formula & symmetry & system & experimental value & functional & remark & result \\
\hline
1T-TiSe2 & P-3m1 & - & a = 3.54, c = 5.99 Å (CdI2 type (C6)) & r2SCAN+D3(BJ) & - & a 3.535 Å; lattice parameter c 6.034 Å \\
SrCaNbTiO6 & Pmmm & - & - & DFT-PBEsol & - & cell volume per atom 12 Å^3/atom \\
CrPbO4 & Cmmm & - & - & DFT-PBEsol & - & net spin moment 0.3 Bohr magnetons per atom \\
GaSe & - & isolated sheet & - & DFT-PBEsol & - & electron affinity χ 3.8 eV \\
CuNiCo(010) surface & Imm2 & 8.8 Å thick layer & - & revPBE & - & net spin moment 0.8 Bohr magnetons per atom \\
Mo2WS3Se3 & Cm & - & - & PBE+D3(BJ) & - & a 12.46 Å; cell length b 3.217 Å; lattice parameter c 9.653 Å; crystallographic density Dx 7.102 g/cc; avg. NN distance rNN 2.444 Å; conventional-cell β 121.1 ° \\
Mo3NbS4Se4 & Pm & substitutional antimony impurity at the selenium site (Sb_Se) (site 1 of 4), 25% Sb doping & - & DFT (r2SCAN) & - & electronic density of states near the Fermi level (within about 0.4 eV) 0.239 states/eV per atom \\
A-La2O3 & - & - & formation enthalpy -447 kcal/mol (298 K) & DFT (r2SCAN) & - & heat of formation -3.7 eV atom⁻¹ \\
WO2F2 & Cmcm & - & - & rev-vdW-DF2 & - & calculated minimum direct energy gap 3.685 eV \\
hexagonal Li3P & P63/mmc & substitutional silicon impurity at the phosphorus site (Si_P), +2% (0001) epitaxial strain, dopant fraction 1/18 & - & HSE03 & doubtful & total spin moment per cell 1 Bohr magnetons \\
PbBr2 & - & substitutional antimony impurity at the lead site (Sb_Pb) in a sheet, 25% Sb doping & - & hybrid DFT (HSE06) & - & electron affinity χ 4.6 eV \\
ordered Ta0.5Nb0.5P(100) surface & Imm2 & 9.9 Å thick layer & - & DFT-PBEsol & - & avg. NN distance rNN 2.465 Å; separation of the film's two opposite outermost atomic planes 8.397 Å; closest atom–atom distance 2.384 Å \\